DFT results

| Compound | Space group | Functional | Remark | E_form [eV atom⁻¹] |
|---|---|---|---|---|
| NbBPb2 | No. 160 | WC | doubtful: it includes the strain energy of another functional's geometry | 0.32 |
| PbSnC2 | No. 156 | PET-MAD-S 1.6 (machine-learned potential) | - | 1.09 |